Simulation summary

Compound & Case & Theory & Remark & Mean Si–As distance (4 As neighbours) at the defect Si with the shorter distance to its nearest As, 64-site cell, 1 k-point [Å] & Mean silicon–arsenic neighbour distance (3 neighbours), defect's Si lying farther from its nearest As, 64-site cell, single-k-point sampling [Å] \\
\hline
cubic AlAs & Si-Si pair (Si$_\text{Al}$–Si$_\text{Al}$), Cs geometry, charge q = 0 & RPBE at r2SCAN's lattice & the defect has a further local mode, which wasn't calculated & 2.399 & 2.410 \\